LaPO4 [I4_1/amd, no. 141]; r²SCAN; electron band mass: 9.76 mₑ
Y3Bi4O8Cl5 [P4mm]; r²SCAN+rVV10; electron band mass: 0.49 mₑ
H3Br4O2Cl [P1, no. 1]; r²SCAN; electron band mass: 1.69 mₑ
Li2ZnSiSe4 [Pc, no. 7]; r²SCAN; electron band mass: 0.82 mₑ
YO(OH) [Pm, no. 6]; r²SCAN+rVV10; electron band mass: 0.50 mₑ
cubic SrGeO3; r²SCAN; electron band mass: 0.19 mₑ
MnO [P63/mmc]; r²SCAN+U; electron band mass: 0.35 mₑ